With r²SCAN, we obtain for HfTi2N2 (Cmmm) a ρ of 8.18 g/cm^3, an energy above the lowest-energy combination of other phases of 214 meV/atom, a cohesive energy E$_c$ of 6.52 eV atom⁻¹ and a DOS(E$_F$) of 0.48 per eV per atom.
Calculations on MgTiF6 (Fm-3m) with r²SCAN yield a ρ of 2.72 g/cm^3, an energy above the lowest-energy combination of other phases of -60 meV/atom and a cohesive energy E$_c$ of 5.22 eV atom⁻¹.
With r²SCAN, we obtain for monoclinic Rb2KLuF6 a ρ of 4.29 g/cm^3, an energy above the lowest-energy combination of other phases of -5 meV/atom and a cohesive energy E$_c$ of 4.76 eV atom⁻¹.
With r²SCAN, we obtain for HfRe$_2$O$_9$ (#115) a ρ of 5.52 g/cm^3, an energy above the lowest-energy combination of other phases of 23 meV/atom and a cohesive energy E$_c$ of 6.08 eV atom⁻¹.
With r2SCAN+rVV10, we obtain for RbScTe$_2$ (#166) a ρ of 4.76 g/cm^3, an energy above the lowest-energy combination of other phases of -58 meV/atom and a cohesive energy E$_c$ of 3.99 eV atom⁻¹.
Calculations on Hf$_3$CN$_2$ (#71) with GGA-PBEsol yield a ρ of 13.62 g/cm^3 and a DOS(E$_F$) of 0.27 per eV per atom.
With r²SCAN, we obtain for CaLa$_5$PtCu (#38) a ρ of 6.38 g/cm^3 and a cohesive energy E$_c$ of 4.26 eV atom⁻¹.
Calculations on LaRh$_2$Si$_2$ (#139) with GGA-PBEsol yield a ρ of 7.77 g/cm^3 and a DOS(E$_F$) of 0.58 per eV per atom.
Calculations on antifluorite Li2S (Fm-3m) with vdW-DF3-opt2 yield a ρ of 1.68 g/cm^3 and an energy above the lowest-energy combination of other phases of -747 meV/atom. When Li2S (Fm-3m) is measured, the density is 1.66 g/cm³ (given as specific gravity).
Calculations on Na5Ir2(HF2)F10 (C2) (no spin) with r²SCAN yield a ρ of 4.84 g/cm^3 and a cohesive energy E$_c$ of 3.89 eV atom⁻¹.
Calculations on ZrBr$_4$ (#65) with r2SCAN+rVV10 yield a ρ of 4.34 g/cm^3, an energy above the lowest-energy combination of other phases of 61 meV/atom and a cohesive energy E$_c$ of 3.90 eV atom⁻¹. Experimentally, ZrBr4 (Pa-3) has a cohesive energy of 3.75 eV per atom (heats of formation). Experimentally, ZrBr4 (cubic, Pa-3) has a density of 3.98 g/cm³ (298 K).
With rev-vdW-DF2, we obtain for AsBr5Cl4 (I-4, no. 82) a ρ of 3.20 g/cm^3.
With r²SCAN, we obtain for Ba$_3$Mg (#221) a ρ of 3.55 g/cm^3 and a cohesive energy E$_c$ of 1.90 eV atom⁻¹.
Calculations on LaNi4Sn2 (I4/mcm) with r²SCAN yield a ρ of 8.66 g/cm^3, an energy above the lowest-energy combination of other phases of 8 meV/atom, a cohesive energy E$_c$ of 4.56 eV atom⁻¹ and a DOS(E$_F$) of 0.56 per eV per atom.
Calculations on KNaGa2H8 (R-3m) with r2SCAN+rVV10 yield a ρ of 2.27 g/cm^3, an energy above the lowest-energy combination of other phases of -6 meV/atom and a cohesive energy E$_c$ of 2.45 eV atom⁻¹.
With r²SCAN, we obtain for CsTaB$_2$O$_6$ (#189) a ρ of 4.94 g/cm^3, an energy above the lowest-energy combination of other phases of 35 meV/atom and a cohesive energy E$_c$ of 6.56 eV atom⁻¹.
Calculations on Li$_2$SbTe$_5$ (#123) with GGA-PBEsol yield a ρ of 5.82 g/cm^3 and a DOS(E$_F$) of 0.33 per eV per atom.
Calculations on Si2ON2 (Cmc21) with r²SCAN yield a ρ of 2.80 g/cm^3, an energy above the lowest-energy combination of other phases of -26 meV/atom and a cohesive energy E$_c$ of 6.18 eV atom⁻¹. In the lab, it shows a density of 2.8 g/cm³ (theoretical (fully dense) density).
With r²SCAN, we obtain for Na$_2$Au$_2$Sn (#166) a ρ of 9.04 g/cm^3, a cohesive energy E$_c$ of 2.74 eV atom⁻¹ and a DOS(E$_F$) of 0.285 per eV per atom.
With rev-vdW-DF2, we obtain for CNOF$_5$ (#1) a ρ of 1.94 g/cm^3 and an energy above the lowest-energy combination of other phases of 11 meV/atom.
With r²SCAN, we obtain for Li$_2$SiF$_6$ (#146) a ρ of 2.89 g/cm^3 and a cohesive energy E$_c$ of 4.81 eV atom⁻¹. Measurements on Li2SiF6 (hexagonal, P321) find a density of 2.8 g/cm³.
Calculations on Cs$_4$HgTeF$_4$ (#156) with rev-vdW-DF2 yield a ρ of 5.33 g/cm^3, an energy above the lowest-energy combination of other phases of 31 meV/atom and a DOS(E$_F$) of 0.00 per eV per atom.
Calculations on B2 KI with r2SCAN+rVV10 yield a ρ of 3.62 g/cm^3, an energy above the lowest-energy combination of other phases of 41 meV/atom and a cohesive energy E$_c$ of 2.84 eV atom⁻¹. Experiment gives KI (Fm-3m) a cohesive energy of 125.1 kcal/mol. Experiment gives KI (cubic, Fm-3m) a density of 3.12 g/cm³ (298 K).
With vdW-DF3-opt2, we obtain for InOI (Cmcm) a ρ of 5.55 g/cm^3 and an energy above the lowest-energy combination of other phases of 44 meV/atom.
Calculations on LuZrSb (#129) with r2SCAN+rVV10 yield a ρ of 8.90 g/cm^3, an energy above the lowest-energy combination of other phases of -49 meV/atom, a cohesive energy E$_c$ of 5.33 eV atom⁻¹ and a DOS(E$_F$) of 0.82 per eV per atom.
Calculations on TlI (#225) with r2SCAN+rVV10 yield a ρ of 6.55 g/cm^3 and a cohesive energy E$_c$ of 2.61 eV atom⁻¹. When TlI (Cmcm) is measured, the density is 7098 kg/m³ (288 K) and the cohesive energy is 2.1 eV per atom.
With r²SCAN, we obtain for LuAgS$_2$ (#62) a ρ of 6.64 g/cm^3, an energy above the lowest-energy combination of other phases of -12 meV/atom and a cohesive energy E$_c$ of 4.79 eV atom⁻¹.
Calculations on Rb$_3$AuCl$_2$ (#193) with r2SCAN+rVV10 yield a ρ of 3.97 g/cm^3, an energy above the lowest-energy combination of other phases of 60 meV/atom and a cohesive energy E$_c$ of 3.04 eV atom⁻¹.
Calculations on Ge$_2$Sb$_2$Te$_3$Se$_2$ (#164) with vdW-DF-cx yield a ρ of 6.28 g/cm^3.
Calculations on alpha-Al$_2$O$_3$ (#167) with r²SCAN yield a ρ of 3.99 g/cm^3 and a cohesive energy E$_c$ of 6.45 eV atom⁻¹. In experiments on Al2O3 (R-3c), the density is 3.9 g/cm³ (trigonal) and the cohesive energy is 731 kcal/mol (corundum).
Calculations on SnGeTe$_2$ (#123) with r²SCAN yield a ρ of 6.28 g/cm^3, an energy above the lowest-energy combination of other phases of 68 meV/atom, a cohesive energy E$_c$ of 3.02 eV atom⁻¹ and a DOS(E$_F$) of 0.02 per eV per atom.
Calculations on Ca$_2$TaN$_3$ (#12) with r²SCAN yield a ρ of 6.53 g/cm^3 and a cohesive energy E$_c$ of 5.87 eV atom⁻¹.